Formula, Case, Functional, Remark, Result
InGaZnO4 in the amorphous phase, "In atom (bonded to 5 O; to 6 O without the defect; 2.47 Å from the defect) at an O vacancy holding one H (charge -1; as H on metal; the missing O was bonded to 3 In and 1 Zn; nearest metals Zn at 1.6 Å, In at 2.0 Å, In at 2.3 Å, In at 2.5 Å and Ga at 3.6 Å)", LAK on r²SCAN geometries, "such values missed their lab check, which had only other elements; a learned potential made the glass; metals trap two of the electrons, and in HSE06 such forms are almost never as stable as charge +1", indium-115 quadrupolar coupling C_Q -209 MHz
In2O3 in the amorphous phase, "In atom (bonded to 5 O; to 4 O without the defect; 3.29 Å from the defect) at interstitial H (charge +1; as a hydroxyl; nearest metals In at 2.6 Å, In at 2.8 Å, In at 2.9 Å, In at 3.2 Å and In at 3.3 Å)", r2SCAN, "such values missed their lab check, which had only other elements; a learned potential made the glass; the sign means little, as η is near 1", indium-115 quadrupolar coupling C_Q 171 MHz; EFG asymmetry parameter η 0.94
amorphous In-Ga-Zn oxide (In:Ga:Zn = 1:1:2), "In atom (bonded to 6 O; 3.83 Å from the defect) at an O vacancy holding one H (charge -1; as H on metal; the missing O was bonded to 1 Ga and 2 Zn; nearest metals Zn at 1.6 Å, Zn at 1.9 Å, Ga at 2.0 Å, Zn at 2.9 Å and Ga at 3.3 Å)", HSE06 on r²SCAN geometries, "such values missed their lab check, which had only other elements; a learned potential made the glass; it may ionize in a larger cell; metals trap two of the electrons, and in HSE06 such forms are almost never as stable as charge +1", indium-115 quadrupolar coupling C_Q -170 MHz
amorphous 1:1:4 indium-gallium-zinc oxide, "In atom (bonded to 5 O; 3.67 Å from the defect) at an O vacancy (charge +2; the missing O was bonded to 1 In and 3 Zn; nearest metals Zn at 2.4 Å, Zn at 2.4 Å, Zn at 2.4 Å, In at 2.6 Å and Zn at 3.1 Å)", HSE06 on r²SCAN geometries, "such values missed their lab check, which had only other elements; a learned potential made the glass; includes a lasting rearrangement of the glass", indium-115 quadrupolar coupling C_Q 212 MHz
amorphous In-Zn oxide (In:Zn = 2:1), "In atom (bonded to 6 O; 3.24 Å from the defect) at an O vacancy holding one H (charge +1; as H on metal; the missing O was bonded to 3 In; nearest metals In at 2.0 Å, In at 2.1 Å, In at 2.8 Å, In at 3.3 Å and In at 3.7 Å)", HSE06 on r²SCAN geometries, "such values missed their lab check, which had only other elements; a learned potential made the glass", indium-115 quadrupolar coupling C_Q -184 MHz
amorphous 4:2:3 indium-gallium-zinc oxide, "In atom (bonded to 6 O; 3.59 Å from the defect) at interstitial H (charge -1; as H on metal; nearest metals In at 1.8 Å, In at 2.2 Å, Zn at 2.4 Å, In at 2.5 Å and In at 3.1 Å)", LAK on r²SCAN geometries, "such values missed their lab check, which had only other elements; a learned potential made the glass; usually not the lowest form at this charge", indium-115 quadrupolar coupling C_Q -295 MHz
amorphous 3:1:2 indium-gallium-zinc oxide, "In atom (bonded to 5 O at 2.08 to 2.23 Å) (the higher in coupling of 2 such), pristine, quenched model 1", LAK on r²SCAN geometries, "such values missed their lab check, which had only other elements; a learned potential made the glass", indium-115 quadrupolar coupling C_Q 251 MHz
"indium gallium oxide (amorphous, 3 In per 1 Ga)", "In atom (bonded to 7 O; to 6 O without the defect; 2.66 Å from the defect) at interstitial H (charge +1; as a hydroxyl; nearest metals In at 2.6 Å, In at 2.7 Å, In at 2.8 Å, Ga at 2.9 Å and In at 3.5 Å)", LAK on r²SCAN geometries, "such values missed their lab check, which had only other elements; a learned potential made the glass", indium-115 quadrupolar coupling C_Q 240 MHz